First-principles data

Formula & System & Functional & Remark & Result \\
\hline
V_O–S complex near the a-HfO2/a-InGaZn4O7 interface & 0.6 Å from interface 1 on the amorphous InGaZn4O7 side & HISS & one site in one model; a nearby site is lower; a lower state of another sort isn't counted; includes a wider rearrangement of the stack; a lower structure may be missing; not checked against measurements & passivation reaction energy (negative if exothermic) exchanging atoms with orthorhombic S8 (Fermi level at mid-gap of amorphous InGaZn4O7) -1.80 eV; energy of the passivation reaction with H2S that releases H2 (negative = exothermic), EF at midgap of amorphous InGaZn4O7 -1.31 eV \\
V_O–S complex near the a-Al2O3/a-InGaZnO4 interface & 1.2 Å from interface 1 on the amorphous Al2O3 side & HISS & one site in one model; includes a wider rearrangement of the stack; a lower structure may be missing; not checked against measurements & passivation reaction energy (negative if exothermic) exchanging atoms with orthorhombic S8 (Fermi level at mid-gap of amorphous InGaZnO4) 2.29 eV; energy of the passivation reaction with H2S that releases H2 (negative = exothermic), EF at midgap of amorphous InGaZnO4 2.78 eV \\